First-principles data

Within DFT (r2SCAN), YScCuZn intermetallic [F4̄3m] is found to have a ΔEf of -0.29 eV atom⁻¹.

Within DFT (r2SCAN), SrMg9Ir2 [I41/amd] is found to have an electronic density of states N(EF) with SO coupling of 0.40 per eV per atom.

thallium cadmium fluoride (Tl₂CdF₈) [C2/m] was studied in r²SCAN + SOC, where its spin-splitting energy ΔE (VB) equals 0.00 meV, its spin-splitting coefficient αVB equals 0.00 eV Å, its spin splitting ΔCB equals 0.00 meV and its spin-splitting coefficient α for conduction electrons equals 0.00 eV Å.

Within DFT (r2SCAN), NbAuBi intermetallic [I4/mmm] is found to have an average Bader charge of Nb of 0.85 e, an average Bader charge of Au of -0.91 e and an average Bader charge of Bi of 0.06 e.